Simulation summary

- Sc4FeSeS2 (space group No. 10): GGA-PBEsol near-Fermi-level density of states (DOS, window half-width ≈ 0.2 eV) 0.344 states/eV per atom, Hill shear modulus 52.29 GPa, VRH Young's modulus 131.4 GPa, ν (Hill average) 0.257, polycrystalline longitudinal elastic wave velocity vl 6.049 km s⁻¹, polycrystalline shear wave velocity 3.461 km s⁻¹
- CoPtNi2Si4 (space group No. 107): r2SCAN+rVV10+SOC near-Fermi-level density of states (DOS, window half-width ≈ 0.2 eV) 0.289 states/eV per atom
- Mn3Pt (space group No. 223), 120° spin structure: DFT-LDA near-Fermi-level density of states (DOS, window half-width ≈ 0.2 eV) 1.407 states/eV per atom, maximum atom-resolved spin moment 0.884 μ_B; vs observed: Mn3Pt (phase not stated): ordered moment 3 μB (for Mn, triangular structure, neutron diffraction)
- TiC (space group No. 187), lattice fixed to that of MoC: SCAN near-Fermi-level density of states (DOS, window half-width ≈ 0.2 eV) 0.172 states/eV per atom
- ZrNi2Cd5 (space group No. 139): AM05 near-Fermi-level density of states (DOS, window half-width ≈ 0.2 eV) 0.527 states/eV per atom
- HfVMoGa4 (space group No. 119): MS0 near-Fermi-level density of states (DOS, window half-width ≈ 0.2 eV) 0.495 states/eV per atom
- FePd2Ni (space group No. 10), at a pressure of 4 GPa: r2SCAN+SOC near-Fermi-level density of states (DOS, window half-width ≈ 0.2 eV) 0.732 states/eV per atom, maximum atom-resolved spin moment 3.260 μ_B, largest single-atom μ_orb (magnitude) 0.051 μ_B
- NiRu6Al (space group No. 123): GGA-PBEsol near-Fermi-level density of states (DOS, window half-width ≈ 0.2 eV) 1.252 states/eV per atom, Hill shear modulus 125.3 GPa, VRH Young's modulus 328.5 GPa, elastic stiffness coefficient c11 404.7 GPa, elastic stiffness coefficient c12 239.3 GPa, elastic stiffness coefficient c13 226.8 GPa
- NaFe2BiO6 (space group R3), spins ferromagnetic: GGA-PBEsol near-Fermi-level density of states (DOS, window half-width ≈ 0.2 eV) 0.364 states/eV per atom, spin polarisation in the vicinity of the Fermi level -19.39 %, maximum atom-resolved spin moment 2.577 μ_B
- Y4SeO2 (space group No. 166), biaxially strained by +0.5% in the (11-20) plane: r2SCAN+SOC near-Fermi-level density of states (DOS, window half-width ≈ 0.2 eV) 0.433 states/eV per atom
- Co5PtCu (space group No. 107): BEEF-vdW near-Fermi-level density of states (DOS, window half-width ≈ 0.2 eV) 1.006 states/eV per atom, spin polarisation in the vicinity of the Fermi level -68.46 %, maximum atom-resolved spin moment 1.705 μ_B
- Zr3Ga3Al2 (space group No. 47), biaxially strained by -0.75% in the (100) plane: optB86b-vdW near-Fermi-level density of states (DOS, window half-width ≈ 0.2 eV) 0.506 states/eV per atom
- Ni2CuSn (space group No. 225): DFT-LDA near-Fermi-level density of states (DOS, window half-width ≈ 0.2 eV) 0.534 states/eV per atom, mean Fermi velocity ⟨vF⟩ 6.287 10⁵ m/s
- Cs2RuCl5Br (space group I4mm), -1.5% uniaxial strain along [100]: GGA-PBEsol near-Fermi-level density of states (DOS, window half-width ≈ 0.2 eV) 0.726 states/eV per atom, spin polarisation in the vicinity of the Fermi level -99.99 %, maximum atom-resolved spin moment 1.215 μ_B, energy difference ΔE with respect to the unstrained lattice 0.361 meV per atom, uniaxial stress (+ tensile, − compressive) -0.287 GPa
- Ti4NiAg (space group No. 123), (110) in-plane biaxial strain of +2%, no out-of-plane cell relaxation: OFR2 near-Fermi-level density of states (DOS, window half-width ≈ 0.2 eV) 0.748 states/eV per atom
- Ir2AgZn5 (space group No. 139), uniaxial [100] strain of +1%: r²SCAN near-Fermi-level density of states (DOS, window half-width ≈ 0.2 eV) 0.399 states/eV per atom, energy difference ΔE with respect to the unstrained lattice 0.837 meV per atom, uniaxial stress (+ tensile, − compressive) 1.518 GPa
- Mn3Fe3Co2Ni2 (space group No. 99), (001) in-plane biaxial strain of -2.25%, no out-of-plane cell relaxation: SOGGA (remark: doubtful) near-Fermi-level density of states (DOS, window half-width ≈ 0.2 eV) 1.361 states/eV per atom, spin polarisation in the vicinity of the Fermi level 15.09 %, maximum atom-resolved spin moment 2.065 μ_B
- InB2 (space group P6/mmm): GGA-PBEsol near-Fermi-level density of states (DOS, window half-width ≈ 0.2 eV) 0.254 states/eV per atom, mean Fermi velocity ⟨vF⟩ 12.77 10⁵ m/s
- ordered Si2.5Ge1.5C (space group No. 160), strained +6.75% in shear between [11-20] and [1-100]: AM05 near-Fermi-level density of states (DOS, window half-width ≈ 0.2 eV) 0.149 states/eV per atom
- Zr8Nb (space group I4/mmm): r²SCAN near-Fermi-level density of states (DOS, window half-width ≈ 0.2 eV) 1.577 states/eV per atom
- Fe2CoAlC (space group No. 123): r²SCAN near-Fermi-level density of states (DOS, window half-width ≈ 0.2 eV) 0.506 states/eV per atom, spin polarisation in the vicinity of the Fermi level -36.42 %, maximum atom-resolved spin moment 2.114 μ_B
- MoSi2-type Ti2Pd (space group No. 139), uniaxial [001] strain of +1%: v2-sregTM near-Fermi-level density of states (DOS, window half-width ≈ 0.2 eV) 0.652 states/eV per atom, mean Fermi velocity ⟨vF⟩ 4.093 10⁵ m/s
- K2MgCoH6 (space group No. 164), at a pressure of 7.5 GPa: DFT-LDA near-Fermi-level density of states (DOS, window half-width ≈ 0.2 eV) 0.233 states/eV per atom
- V5Se2S2 (space group No. 12), (001) in-plane biaxial strain of +3.6%, no out-of-plane cell relaxation: r2SCAN+D3(BJ) near-Fermi-level density of states (DOS, window half-width ≈ 0.2 eV) 0.723 states/eV per atom